Calculated properties

formula; system; theory; remark; E_seg vs. substitutional solute in bulk Mo (E_seg < 0: segregation favored) [eV]
F at the Mo(001)/TiN(001) coincidence interface; energetically preferred interstitial site, solute coverage of one atom per 0.79 nm², surface unit cells matched 8:9, relative rotation 45°, -0.7% and -0.7% strain on TiN; r2SCAN meta-GGA; "not checked against measurements; an idealized interface, with no sites tried inside the TiN"; -2.98